Q: What does r²SCAN+D3(BJ)+SOC give for WPtCu (P4/nmm) (+1% isotropic strain within the (110) plane)?
A: The density of states within about 0.2 eV of the Fermi level is 0.422 states/eV per atom, the energy relative to the unstrained cell is 2.219 meV/atom and the mean in-plane stress, positive in tension is 2.485 GPa.

Task: estimate the LDA result for HfSnS3Te (P3m1).
Answer: density of states within about 0.2 eV of the Fermi level 0.325 states/eV per atom

Q: What does MS1 give for La3PdAl3Si2 (P-62m)?
A: The density of states within about 0.2 eV of the Fermi level is 0.473 states/eV per atom.

Task: estimate the MS0 result for LuCuSn (P63mc).
Answer: density of states within about 0.2 eV of the Fermi level 0.141 states/eV per atom

Task: estimate the HSE06 result for PtNiCuAl3 (P3m1) (+2.4% uniaxial strain along [1-100], other dimensions held).
Answer: density of states within about 0.2 eV of the Fermi level 0.191 states/eV per atom and uniaxial stress, positive in tension 6.106 GPa

Task: estimate the HSE06 result for Sc2Zr2FeRuCo2 (I4mm).
Answer: density of states within about 0.2 eV of the Fermi level 0.267 states/eV per atom

Task: estimate the BLYP result for LaZnSbN (R3m) (keeping the LaZnAsN lattice).
Answer: density of states within about 0.2 eV of the Fermi level 0.437 states/eV per atom and mean Fermi velocity 4.477 10⁵ m/s

Task: estimate the AM05 result for Sc2AuCuGe2 (P3m1).
Answer: density of states within about 0.2 eV of the Fermi level 0.229 states/eV per atom

Q: What does PBEsol give for ordered LaTe0.5S0.5 (R3m) (remark: doubtful: the average over energy may be far from the value at the Fermi level itself, and can even change the other way)?
A: The density of states within about 0.2 eV of the Fermi level is 0.238 states/eV per atom.

Q: What does HSE06 give for MoPt2Cu (Pmmm)?
A: The density of states within about 0.2 eV of the Fermi level is 0.517 states/eV per atom and the mean Fermi velocity is 6.224 10⁵ m/s.

Task: estimate the PBEsol result for Co2Ni4In2BC (I4/mmm) (on the lattice of Ir2Ni4In2BC).
Answer: density of states within about 0.2 eV of the Fermi level 0.615 states/eV per atom, spin polarisation near the Fermi level -14.05 % and largest spin moment on one atom 0.817 μB

Task: estimate the r2SCAN result for Ti3WZn2 (P4/mmm) (keeping the Ti3WAl2 lattice).
Answer: density of states within about 0.2 eV of the Fermi level 0.753 states/eV per atom, Drude plasma energy (mean over directions) 3.372 eV, Drude plasma energy (in the basal plane) 3.830 eV, Drude plasma energy (along c) 2.183 eV, resistivity times mean free path, ρλ (mean over directions) 14.36 10⁻¹⁶ Ω m² and resistivity times mean free path, ρλ (in the basal plane) 11.33 10⁻¹⁶ Ω m²

Q: What does r2SCAN give for Mg2Ga (P63/mmc)?
A: The density of states within about 0.2 eV of the Fermi level is 0.351 states/eV per atom, the Drude plasma energy (mean over directions) is 7.469 eV, the Drude plasma energy (in the basal plane) is 7.607 eV, the Drude plasma energy (along c) is 7.185 eV, the resistivity times mean free path, ρλ (mean over directions) is 10.10 10⁻¹⁶ Ω m² and the resistivity times mean free path, ρλ (in the basal plane) is 10.08 10⁻¹⁶ Ω m².

Task: estimate the LDA result for Sc3Al4Ge2 (P-62m).
Answer: density of states within about 0.2 eV of the Fermi level 0.474 states/eV per atom

Task: estimate the LDA+SOC result for TaFe2Ni (P4/mmm) (2.5 GPa).
Answer: density of states within about 0.2 eV of the Fermi level 0.973 states/eV per atom, largest spin moment on one atom 1.365 μB and largest orbital moment on one atom, in size 0.046 μB

Task: estimate the SCAN result for ZrNiCuAl (F-43m).
Answer: density of states within about 0.2 eV of the Fermi level 0.419 states/eV per atom and mean Fermi velocity 4.021 10⁵ m/s